According to rev-vdW-DF2//r²SCAN+rVV10, the reaction O-H* + AlCl3 → O-AlCl2* + HCl (first ligand exchange) on OH-terminated amorphous SiO2 (4.1 OH/nm²) (periodic surface cell, 1.45 nm²) (remark: r2SCAN+rVV10 missed its lab check on barriers; a lower path may exist; one patch of a glass that a learned potential made) has an activation energy from the adsorbed state of 0.69 eV, a ΔE‡ measured from the infinitely separated reactants of -1.00 eV, a reverse barrier from the adsorbed products of 0.06 eV and an overall reaction barrier, maximum energy rise from any state to a subsequent state, including product desorption of 0.90 eV.

According to RPBE//r²SCAN+rVV10, the reaction Ru(tmm)(CO)3 → Ru(tmm)(CO)2* + CO (Ru(tmm)(CO)3 = tricarbonyl(trimethylenemethane)ruthenium) on O-covered TiN(111) (1 ML O in the sites the next N layer would occupy), 1/3 of the O carrying H (simulation cell cross-section 0.93 nm²) (remark: r2SCAN+rVV10 missed its lab check on barriers; a structure isn't fully relaxed; an approximate top, which may be no true saddle) has an activation barrier from the adsorbed state of 1.90 eV and a transition-state level, with the zero of energy at the separated reactants of 2.14 eV.

At the optB88-vdW//r²SCAN+rVV10 level, the reaction O-H* + Ru(tmm)(CO)3 → O-Ru(CO)3(tmm·H)* (Ru(tmm)(CO)3 = tricarbonyl(trimethylenemethane)ruthenium) at a full inhibitor layer of (dimethylamino)trimethylsilane (bound by SiMe3(NMe2) + H* → SiC3H9* + C2H7N; 2.7 per nm²), less one molecule per cell, on Mo native oxide, modeled as a-MoO3 with 4.1 OH/nm² (simulation cell cross-section 1.46 nm²) (remark: not checked against measurements; a structure isn't fully relaxed; from a constrained structure, not a true saddle; one patch of a glass that a learned potential made) shows an activation barrier from the adsorbed state of 0.76 eV.

At the HSE06-D3(BJ)//r²SCAN+rVV10 with a ωB97M-V cluster correction level, the etch step (*Si)3Si(NH2) + H2O(g) → (*Si)2Si(NH2)(OH) + *SiH (H2O breaking the Si-Si back bond) on Si(111), with one H on each top Si atom (1.15 nm² cell) (remark: r2SCAN+rVV10 missed its lab check on barriers) shows an activation energy from the adsorbed state of 2.02 eV, a transition-state energy minus the sum of the isolated reactant energies of 1.77 eV and a backward activation energy E_a,b of 1.84 eV.

At the HSE06-D3(BJ)//r²SCAN+rVV10 level, the reaction SiH2Cl2(g) + Cl* → H* + SiHCl3(g) (exchange with a surface group; the two bonds swap partners) at a surface Ge atom on Cl-covered Ge(111) (1.25 nm² cell) (remark: not checked against measurements) shows an activation energy from the adsorbed state of 1.91 eV, a ΔE‡ measured from the infinitely separated reactants of 1.61 eV, a reverse barrier from the adsorbed products of 2.29 eV and an overall reaction barrier, maximum energy rise from any state to a subsequent state, including product desorption of 1.91 eV.

According to HSE06-D3(BJ)//r²SCAN+rVV10, the etch step (*Ge)2(*SiH)GeH + H2O(g) → (*Ge)(*SiH)GeH(OH) + *GeH (H2O breaking the Ge-Ge back bond) on Si0.5Ge0.5(100)-(2×1) with one H per dimer atom (1.22 nm^2 surface supercell) (remark: r2SCAN+rVV10 missed its lab check on barriers; one random arrangement of the alloy) has an activation energy from the adsorbed state of 1.80 eV, a relative energy of the transition state, with the separated reactants as zero of 1.58 eV, an activation barrier in the reverse direction of 0.75 eV and an overall barrier height, max(E_j − E_i) for state j after state i of 1.80 eV.

At the optB88-vdW//r²SCAN+rVV10 level, the reaction HfCpCl3 → Hf(C5H5)Cl2* + Cl* (HfCpCl3 = trichloro(cyclopentadienyl)hafnium) on amorphous TiO2 with 4.1 OH per nm² (1.46 nm² cell) (remark: r2SCAN+rVV10 missed its lab check on barriers; one patch of a glass that a learned potential made; the saddle may be that of another motion) shows an activation barrier from the adsorbed state of 0.34 eV and a transition-state level, with the zero of energy at the separated reactants of -1.37 eV.

According to optB88-vdW//r²SCAN+rVV10, the reaction BuNH2 → C4H10N* + H* (by C-H scission; BuNH2 = butylamine) on clean (111) facet of Cu (simulation cell cross-section 0.88 nm²) (remark: r2SCAN+rVV10 missed its lab check on barriers) has an activation barrier from the adsorbed state of 1.29 eV and a transition-state level, with the zero of energy at the separated reactants of 0.19 eV.

According to r²SCAN+rVV10, the reaction SiMe2(nOct)(NMe2) → SiC11H26N* + CH3* (SiMe2(nOct)(NMe2) = (dimethylamino)dimethyl(octyl)silane) on clean (110) facet of W (simulation cell cross-section 1.48 nm²) (remark: this method missed its lab check on barriers; crowded by its periodic images) has an activation barrier from the adsorbed state of 0.59 eV and a transition-state level, with the zero of energy at the separated reactants of -1.66 eV.

According to r²SCAN on r²SCAN+rVV10 geometries, the reaction Si-C + H2 → Si-H + H-C of one molecule with one Si-C bond in a-SiBCN (8 at.% H, Si28B24N54C8H10 supercell) (one 1.82 Å Si-C bond singled out for a low TS, attacked Si center bearing 3 N and 1 C, outgoing C attached to 1 B and 2 Si with its other bonds 106° and 133° from the one that breaks) (remark: barely checked against measurements; the glass is a bond-switching model; other bonds change too; this glass's gap and easiest reactions may be those of defects; probably about 0.2 eV too low, to judge by coupled cluster on molecules; the attacked bond doesn't fully break) has a barrier height from the molecule's lowest-energy configuration adjacent to the bond of 1.52 eV.

At the ωB97M-V//r²SCAN+rVV10 level, the reaction Ga(CH3)3(g) + H* → Ga(CH3)2* + CH4(g) (exchange with a surface group; the molecule's C atom bonds to the surface group's H atom, and the rest of the molecule stays on the surface) at a surface N atom on AlN(000-1) with adsorbed H (0.75 ML H coverage, 1.00 nm² surface cell) (remark: not checked against measurements) shows an activation energy from the adsorbed state of 1.62 eV, a ΔE‡ measured from the infinitely separated reactants of -0.15 eV and a reverse barrier from the adsorbed products of 0.80 eV.

At the ωB97M-V//r²SCAN+rVV10 level, the reaction C4H12NOSi* + H2 → C4H13NOSi + H* at a full inhibitor layer of bis(dimethylamino)dimethylsilane (bound by SiMe2(NMe2)2 + H* → SiC4H12N* + C2H7N; 1.7 per nm²) on a-HfO2 with a surface OH coverage of 6.7 per nm² (simulation cell cross-section 1.19 nm²) (remark: r2SCAN+rVV10 missed its lab check on layers' densities and losses; one patch of a glass that a learned potential made) shows an activation barrier from the adsorbed state of 1.49 eV, a transition-state level, with the zero of energy at the separated reactants of 1.42 eV, a reaction energy from the separated reactants to the adsorbed products of 0.82 eV, a reaction energy from the separated reactants to the separated products of 2.40 eV and a by-product desorption energy of 1.58 eV.